{"formula": "reaction Mo((CH3)3CN)2(N(CH3)2)(NH3)* → Mo((CH3)3CN)2(N(CH3)2)* + NH3* on Mo/N-terminated β-Mo2N(001)", "xc": "rev-vdW-DF2", "remark": "the barrier may be too low, as DFT didn't follow the whole path", "stretched Mo-N bond length in the TS geometry (bond breaking) [angstrom]": 2.60, "abs(ν_imag) at the TS, rigid slab [cm⁻¹]": 138, "transition-state net Bader charge of the adsorbate [e]": -1.02, "zero-point energy contribution to the forward activation barrier [eV]": -0.02}
{"formula": "the reaction Mo(CH3NCH2)(N(CH3)2)3* → Mo(N(CH3)2)3* + CH3NCH2* on Mo(110)", "xc": "rev-vdW-DF2", "stretched Mo-N bond length in the TS geometry (bond breaking) [angstrom]": 2.96, "abs(ν_imag) at the TS, rigid slab [cm⁻¹]": 143, "transition-state net Bader charge of the adsorbate [e]": -1.20, "zero-point energy contribution to the forward activation barrier [eV]": 0.00}